Calculated properties

Q: What does mBEEF give for the (11-20) surface of NbCu2 [P6/mmm] (8.5 Å thin film)?
A: The electronic DOS in a window of about ±0.2 eV centered on the Fermi energy is 0.821 states/eV per atom.

Task: estimate the PBEsol result for BaNi3 [R-3m].
Answer: electronic DOS in a window of about ±0.2 eV centered on the Fermi energy 0.997 states/eV per atom and Fermi-surface average of vF 2.526 10⁵ m/s

Task: estimate the r2SCAN+SOC result for the (110) surface of Fr3Bi [Fm-3m] (6.6 Å thin film) (remark: doubtful).
Answer: electronic DOS in a window of about ±0.2 eV centered on the Fermi energy 0.569 states/eV per atom

Q: What does HSE06 give for the (010) surface of MgIn2 [Cm] (10.0 Å film) (remark: doubtful)?
A: The electronic DOS in a window of about ±0.2 eV centered on the Fermi energy is 0.343 states/eV per atom.